Simulation summary

[PBEsol] Au₂S₃ in Fdd2, (010)-oriented surface, d_slab = 10.6 Å: IP = 5.21 eV
[PBE] CdTe in C2, at a (101̄0) biaxial strain of -1.5%: calculated gap between the highest occupied and lowest unoccupied levels = 0.000 eV
[HSE06@PBE] CuPt-ordered InP₀.₅As₀.₅, (112̄0)-oriented surface, d_slab = 6.3 Å: calculated smallest direct gap = 1.461 eV
[HSE06@PBE] zinc-blende GaAs in F-43m, (110) surface, 4.1 Å film: calculated smallest direct gap = 2.399 eV; vs measured: bulk GaAs (sphalerite, F-43m): band gap 1.42 eV (298 K)
[r2SCAN+D3(BJ)] Sb₂Se₃ in Pnma, 2D slab, number of layers: 2: calculated smallest direct gap = 1.111 eV; vs measured: bulk Sb2Se3 (orthorhombic, Pnma): smallest direct gap 1.17 eV (298 K)
[PBEsol] CaMnSn in P4/nmm, (100)-oriented surface, d_slab = 4.4 Å (remark: not the ground state): E_vac − EF = 3.22 eV
[rev-vdW-DF2] α-SnSe in Pnma, sheet, 1 layer: mean distance to the closest neighbouring atom = 2.725 angstrom, out-of-plane distance between the outermost atoms = 2.812 angstrom, length of lattice vector a = 4.267 angstrom, b lattice parameter = 4.360 angstrom
[revPBE] ordered Ga₀.₈Al₀.₂P in Imm2: mh* (harmonic average over directions) = 0.238 m0
[r2SCAN] TiVGe₂Si₂ in F222, (110)-oriented surface, d_slab = 6.2 Å: surface energy σ = 1.62 J/m2
[LDA] ordered InTe₀.₂₅Se₀.₂₅S₀.₅ in Cm (remark: doubtful: the gap is so narrow that the bands may be inverted): electron band mass = 0.07 m0
[r2SCAN] LaMn₂Si₂ in I4/mmm, (101)-oriented surface, d_slab = 3.7 Å: E_vac − EF = 4.69 eV
[PBEsol] Au in Im3̄m, (110)-oriented surface, d_slab = 4.6 Å: mean distance to the closest neighbouring atom = 2.803 angstrom, film thickness (nucleus to nucleus) = 2.286 angstrom, closest atom–atom distance = 2.803 angstrom
[PBE] Ga₂AlAs₃ in Imm2, bismuth-on-arsenic substitution (next to 1 Al and 3 Ga), (001)-oriented, in-plane biaxial strain of +0.75%, 1 of 15 sites doped (remark: doubtful: it includes the strain energy of another functional's geometry): substitution energy E_sub = 1.29 eV
[LAK] ordered Sn₀.₅Si₀.₅O₂ in Pc (remark: doubtful: it includes the strain energy of another functional's geometry): enthalpy of formation = -2.31 eV atom⁻¹
[PBE] GaBNP in R3m, (112̄0)-oriented surface, d_slab = 4.8 Å: E_vac − E_CBM = 4.76 eV
[PBE] KMgSb in P4/nmm, (100)-oriented surface, d_slab = 4.8 Å: IP = 3.11 eV